Task: estimate the HSE result for GaN (space group No. 119) (biaxially strained by -2.4% in the (001) plane).
Answer: computed widest gap in the density of states around E$_F$ 3.090 eV and computed gap between the highest occupied and lowest unoccupied levels 3.090 eV
In the lab, unstrained GaN (hexagonal, P63mc) shows a band gap of 3.45 eV.